Simulation summary

According to MACE-MPA-0 (machine-learned potential), SrCdAs2O7 (P-1) has a volume of 14.5 Å³/atom. According to MACE-MPA-0 (machine-learned potential), the (11-20) surface of MgZnO2 (R3m) (4.8 Å film) has a surface energy of 1.17 J/m2. At the DFT (PBEsol) level, the (111) surface of Fe3Ge (Pm-3m) (10.5 Å film) shows a density of states within about 0.2 eV of the Fermi level of 0.643 states/eV per atom, a spin polarisation near the Fermi level of -50.04 % and a largest spin moment on one atom of 2.316 μB. At the DFT (PBEsol) level, Al8AsP3Sb4 (R3m) shows a volume of 25.0 Å³/atom.